Calculated properties

| compound | symmetry | system | functional | remark | result |
|---|---|---|---|---|---|
| triclinic B<sub>2</sub>Ge<sub>2</sub>O<sub>5</sub> | P1 | at 600 K | r²SCAN | - | cubic anharmonic force as a percentage of the harmonic force at classical thermal displacements 17; four-phonon scattering as a percentage of all scattering of heat-carrying phonons 17; coherence contribution to lattice thermal conductivity in percent 38 |
| monoclinic Nb<sub>2</sub>Se<sub>3</sub> | P2<sub>1</sub>/m | XPS Se 3d signal, reference: 2H-NbSe2, in space group 194 | r²SCAN | - | Fermi-referenced E<sub>B</sub> 53.99 eV; core-electron binding energy shift (ΔCEBE) 0.89 eV; initial-state BE shift 0.73 eV; screening contribution to the core-level shift 0.15 eV |
| Hg2NpO4 | P-1 | - | r²SCAN+rVV10 | without LO-TO splitting | highest-frequency Γ mode without LO–TO splitting 666 1/cm |
| tetragonal BaMnS<sub>5</sub>Y<sub>2</sub> | I4/mcm | at 300 K | r²SCAN | - | phonon frequency at which cumulative κ<sub>lat</sub> reaches 50% of the total 44 1/cm; phonon frequency at which cumulative κ<sub>lat</sub> reaches 90% of the total 154 1/cm |
| rhombohedral Ba<sub>4</sub>SrTe<sub>5</sub> | R-3m | conduction electrons | r²SCAN+SOC | - | S (900 K, doping 1e+18 cm⁻³) -622 uV/K; S (900 K, doping 1e+19 cm⁻³) -424 uV/K; S (900 K, doping 1e+20 cm⁻³) -231 uV/K; S (900 K, doping 1e+21 cm⁻³) -89 uV/K |
| cubic BH<sub>10</sub>Li<sub>4</sub>N<sub>3</sub> | I2<sub>1</sub>3 | - | r²SCAN | - | highest figure of merit for piezoelectric energy harvesting 0.03 GPa |
| L10 NiZn | - | - | r²SCAN | - | average phonon frequency of the Ni atoms 185 1/cm; average phonon frequency of the Zn atoms 182 1/cm |
| monoclinic Ba<sub>3</sub>Cu<sub>2</sub>Rb<sub>2</sub>S<sub>10</sub>Sb<sub>2</sub> | C2/m | - | r²SCAN+SOC | The undoped crystal's own electrons and holes change the coefficient by 10 μV/K or more up to 10¹⁸ per cm³ at 900 K, and the second set's often at heavier doping and lower temperature too. Those values hang on the gap, and on giving electrons and holes the same relaxation time. r2SCAN usually makes a gap too narrow. HSE06 gives these bands a gap of 2.30 eV | undoped electrical conductivity over relaxation time at 900 K 0.00094 ×10¹⁸ per Ω m s |
| orthorhombic GeSc | Cmcm | - | r²SCAN | - | phonon cutoff frequency 276 1/cm; phonon band center 186 1/cm; Θ<sub>D</sub> from the first moment of the phonon DOS 357 K; largest gap in the vibrational density of states (VDOS) 0 1/cm; zero-point energy correction 34.7 meV per atom; specific heat at constant volume at 298 K 0.395 J/g·K |
| BaZnO2 | Cmcm | holes | HSE06+SOC | - | S (900 K, doping 1e+18 cm⁻³) 785 uV/K; S (900 K, doping 1e+19 cm⁻³) 587 uV/K; S (900 K, doping 1e+20 cm⁻³) 390 uV/K; S (900 K, doping 1e+21 cm⁻³) 201 uV/K |
| BeSiSb2 | I-42d | - | HSE | - | ion-clamped dielectric constant 11.5; refractive index (RI) 3.39; optical anisotropy Δn 0.011; reflectivity below the band gap 0.296; optical polarizability 18.0 Å³ per formula unit |
| tetragonal AgAlO<sub>4</sub>Si | I-4 | holes | r²SCAN+SOC | The holes are so heavy that they may hop rather than move in bands, which the calculation assumes | (PF/τ)_max (300 K) 17 ×10¹⁰ W/(m K² s); (PF/τ)_max (600 K) 18 ×10¹⁰ W/(m K² s); (PF/τ)_max (900 K) 15 ×10¹⁰ W/(m K² s) |
| CoGeF6 | R-3 | at 300 K | r²SCAN+U | - | phonon thermal conductivity along the a axis 5.7 W/m·K; κ<sub>lat</sub> (b axis) 5.7 W/m·K; lattice thermal conductivity along the c axis 7.8 W/m·K |
| ScSnSe3 | Cmc21 | holes | HSE06+SOC | - | S (900 K, doping 1e+18 cm⁻³) 4 uV/K; S (900 K, doping 1e+19 cm⁻³) 4 uV/K; S (900 K, doping 1e+20 cm⁻³) 3 uV/K; S (900 K, doping 1e+21 cm⁻³) -3 uV/K |
| orthorhombic N<sub>5</sub>Ta<sub>3</sub> | Cmcm | - | r²SCAN | - | dE_g/dT at 300 K -0.10 meV/K; ΔE<sub>g</sub>(ZPR) -156 meV; band-gap renormalisation ΔE<sub>g</sub> at T = 300 K -168 meV; change in band gap from 0 to 300 K -12 meV; average electronic permittivity ε<sub>el</sub> 9.40 |
| orthorhombic RhSSb | Pca2<sub>1</sub> | at 300 K | r²SCAN | - | phonon frequency at which cumulative κ<sub>lat</sub> reaches 50% of the total 65 1/cm; phonon frequency at which cumulative κ<sub>lat</sub> reaches 90% of the total 126 1/cm |
| rhombohedral Ag<sub>6</sub>F<sub>12</sub>Mg | R-3 | - | r²SCAN | - | average on-site force constant of Ag 135 N/m; average on-site force constant of Mg 168 N/m; average on-site force constant of F 69 N/m |
| rhombohedral B<sub>2</sub>BaHfO<sub>6</sub> | R-3c | holes | HSE06+SOC | - | S (900 K, doping 1e+18 cm⁻³) 781 uV/K; S (900 K, doping 1e+19 cm⁻³) 583 uV/K; S (900 K, doping 1e+20 cm⁻³) 385 uV/K; S (900 K, doping 1e+21 cm⁻³) 191 uV/K |
| Sr2ZnBiAs | Cmc21 | - | r²SCAN+rVV10 | - | average phonon frequency of the Sr atoms 104 1/cm; average phonon frequency of the Zn atoms 135 1/cm; average phonon frequency of the Bi atoms 75 1/cm; average phonon frequency of the As atoms 137 1/cm |
| rhombohedral MgO<sub>6</sub>Ti<sub>2</sub>V | R3 | - | r²SCAN+U | - | phonon cutoff frequency 719 1/cm; highest zone-center longitudinal optical phonon frequency 714 1/cm; phonon band center 385 1/cm; Θ<sub>D</sub> from the first moment of the phonon DOS 738 K; largest gap in the vibrational density of states (VDOS) 32 1/cm; zero-point energy correction 71.5 meV per atom |
| AgInGeTe4 | I-4 | at 300 K | r²SCAN+rVV10 | - | lattice thermal conductivity 2.2 W/m·K; isotopically pure lattice thermal conductivity 2.3 W/m·K; lattice thermal conductivity including grain-boundary scattering (100 nm grains) 1.4 W/m·K; lattice thermal diffusivity (D<sub>lat</sub>) 1.8 mm²/s; isochoric heat capacity per unit volume 1.25 MJ/(m³ K); anharmonic phonon linewidth as a percentage of phonon frequency (weighted by heat capacity) 1.4 |
| Ruddlesden–Popper Cs2SnI2Cl2 | I4/mmm | electrons | r²SCAN+SOC | - | S (600 K, doping 1e+18 cm⁻³) -504 uV/K; S (600 K, doping 1e+19 cm⁻³) -307 uV/K; S (600 K, doping 1e+20 cm⁻³) -128 uV/K; S (600 K, doping 1e+21 cm⁻³) -57 uV/K |
| trigonal MoS<sub>3</sub>SeW | P3m1 | at 300 K | r²SCAN+rVV10 | - | median heat-carrier speed in the most thermally conductive direction 2.6 km s⁻¹; median lifetime of heat-carrying phonons along the direction of highest thermal conductivity 55 ps |
| rhombohedral La<sub>6</sub>O<sub>12</sub>W | R-3 | holes | HSE06+SOC | The holes are so heavy that they may hop rather than move in bands, which the calculation assumes | (PF/τ)_max (300 K) 16 ×10¹⁰ W/(m K² s); (PF/τ)_max (600 K) 17 ×10¹⁰ W/(m K² s); (PF/τ)_max (900 K) 16 ×10¹⁰ W/(m K² s) |
| tetragonal BeMgTe<sub>2</sub> | I-42d | at 600 K | r²SCAN+rVV10 | - | phonon thermal conductivity along the a axis 6.9 W/m·K; κ<sub>lat</sub> (b axis) 6.9 W/m·K; lattice thermal conductivity along the c axis 6.2 W/m·K |
| monoclinic CaO<sub>7</sub>Si<sub>2</sub>V | C2 | - | r²SCAN+U and HSE06 | - | longitudinal e<sub>max</sub> 1.09 C m⁻²; maximum longitudinal piezoelectric strain coefficient 6.5 pC/N; maximum shear piezoelectric coefficient d 14.0 pC/N; hydrostatic piezoelectric strain coefficient (magnitude) 2.1 pC/N; piezoelectric voltage constant g<sub>33</sub> maximized over crystal orientation 51.5 mV m/N; (k_t²)_max 4.1 % |
| tetragonal CuIrMg<sub>4</sub> | I422 | - | r²SCAN | - | T<sub>c</sub> (μ* = 0.10) 0.00 K; T<sub>c</sub> (μ* = 0.16) 0.00 K |
| K5AgBi2 | R-3m | - | r²SCAN+rVV10 | - | average phonon frequency of the K atoms 92 1/cm; average phonon frequency of the Ag atoms 81 1/cm; average phonon frequency of the Bi atoms 58 1/cm |
| Ba2ZnSbP | P21/m | holes | HSE06+SOC | - | (PF/τ)_max (300 K) 4.6 ×10¹⁰ W/(m K² s); (PF/τ)_max (600 K) 12 ×10¹⁰ W/(m K² s); (PF/τ)_max (900 K) 18 ×10¹⁰ W/(m K² s) |
| triclinic Cl<sub>4</sub>GdNa | P-1 | at 300 K | r²SCAN+rVV10 | - | median mean free path Λ of thermal energy carriers 9.3 nm; median phonon group velocity (heat-carrying modes) 1.7 km s⁻¹; median relaxation time of heat-carrying phonons 4.8 ps |
| orthorhombic C<sub>4</sub>N<sub>6</sub>Zn | Pnma | - | r²SCAN and r²SCAN+rVV10 | has imaginary modes | largest ω<sub>LO</sub> among the polar modes 2369 1/cm |
| K3SmAs2S8 | C2/c | - | r²SCAN+rVV10 and r²SCAN | - | frequency ω of the strongest infrared-active mode 449 1/cm; band strength A of the most intense IR absorption 509 km/mol; total IR intensity 2815 km/mol; largest ω<sub>LO</sub> among the polar modes 469 1/cm |